First-principles data

* Ti2CoPd [P4/mmm]: r2SCAN average DOS within approximately ±0.4 eV of the Fermi level 0.960 states/eV per atom, spin polarisation in the vicinity of the Fermi level 13.09 %, largest atomic spin magnetic moment 1.377 μ_B
* Ag3AsO4 [P-43n], Sc substituting for As, 1 in 4: r2SCAN+SOC average DOS within approximately ±0.4 eV of the Fermi level 0.396 states/eV per atom
* Y3PdNiCuAl3 [#143], neutral Y-on-Al antisite defect, 27-atom simulation cell: HSE06 average DOS within approximately ±0.4 eV of the Fermi level 0.502 states/eV per atom
* 2H-NbS2, Sb incorporated on the Nb sublattice, substitution level 1/8: r2SCAN+D3(BJ) average DOS within approximately ±0.4 eV of the Fermi level 0.536 states/eV per atom
* NbW2MoCo8 [P-4m2], Bi substituting for W, 1 in 4: r2SCAN average DOS within approximately ±0.4 eV of the Fermi level 0.985 states/eV per atom, spin polarisation in the vicinity of the Fermi level -37.61 %, largest atomic spin magnetic moment 1.897 μ_B
* LaPd7 [#225], neutral La monovacancy, 32-atom simulation cell: optB88-vdW (remark: doubtful) average DOS within approximately ±0.4 eV of the Fermi level 1.203 states/eV per atom
* C15 LuRh2, Pt incorporated on the Rh sublattice, substitution level 1/16: PBEsol average DOS within approximately ±0.4 eV of the Fermi level 0.718 states/eV per atom
* Nb6CN5 [#187]: r2SCAN average DOS within approximately ±0.4 eV of the Fermi level 0.285 states/eV per atom
* NiAs-type AlP [#194], Ir incorporated on the Al sublattice, 2.78% Ir-doped: r2SCAN+SOC (remark: doubtful) average DOS within approximately ±0.4 eV of the Fermi level 0.164 states/eV per atom
* VPd2Au2 [I4/mmm], neutral Pd vacancy, 25-atom cell: PBEsol average DOS within approximately ±0.4 eV of the Fermi level 0.793 states/eV per atom
* PtPdNi2Si4 [#6]: LAK average DOS within approximately ±0.4 eV of the Fermi level 0.297 states/eV per atom
* CaIn2SnTe4 [#10], neutral Sn self-interstitial, 32-atom simulation cell: r2SCAN average DOS within approximately ±0.4 eV of the Fermi level 0.349 states/eV per atom
* TiRh4Zn2Al [#123], neutral Al-on-Rh antisite defect, 32-atom simulation cell: v2-sregTM average DOS within approximately ±0.4 eV of the Fermi level 0.289 states/eV per atom
* Mg4Pd3Au [#166], neutral Pd monovacancy (site 2 of 2), 32-atom simulation cell: HSE06 average DOS within approximately ±0.4 eV of the Fermi level 0.303 states/eV per atom
* TaWS2Te2 [P-6m2], Bi substituting for Te, 1 in 8: r2SCAN+SOC average DOS within approximately ±0.4 eV of the Fermi level 0.453 states/eV per atom
* MgLa2Sn8 [#65], Ga incorporated on the Sn sublattice (site 2 of 3), substitution level 1/24: r2SCAN average DOS within approximately ±0.4 eV of the Fermi level 0.516 states/eV per atom